Computed values

r²SCAN gives MgV<sub>3</sub>Ru<sub>4</sub> [P4/mmm, tetragonal] a nearest neighbours (V–Ru) of 2.49 Å and a nearest neighbours (Mg–Ru) of 2.76 Å.
r²SCAN gives TaVB<sub>2</sub> [Amm2, orthorhombic] a nearest neighbours (B–B) of 1.83 Å, a nearest neighbours (V–B) of 2.30 Å and a nearest neighbours (Ta–B) of 2.34 Å.